Calculated properties

Sr₃MoO₆ (No. 148), temperature: 300, mass of: Sr, mass: 40.1 by Boltzmann equation in r²SCAN, with Sr's mass set to 40.1 -> wave-like tunneling fraction of the lattice thermal conductivity at 300 K from the Boltzmann transport equation in r2SCAN with the mass of one element altered 8.86 %, Γ_4ph/Γ_total of heat-carrying phonons at 300 K (r2SCAN, BTE, mass of one element changed) 3.5 %, mean free path Λ50 at which the normalized cumulative κ_lat reaches 0.5 (r²SCAN BTE, one element's mass modified, T = 300 K) 44.5 nm, a-axis lattice thermal conductivity κ_lat at 300 K with mass substitution on one element (r2SCAN, phonon BTE) 5.49 W/mK, b-axis lattice thermal conductivity at 300 K (BTE, r2SCAN) with the atomic mass of one element changed 5.49 W/mK, r²SCAN Boltzmann transport lattice thermal conductivity κ_lat along c at 300 K with an artificial mass for one element 4.88 W/mK
CsCl-type YAl by DFT (r2SCAN) -> B0 66 GPa
GeV3O9 (Cc) by derived from Berry phases for the Born charges (r²SCAN+U) -> largest principal value of Z*(V) 5.83 e
Ni₃Ge₄ (No. 12) by DFT (r2SCAN) -> formation energy per atom -0.19 eV atom⁻¹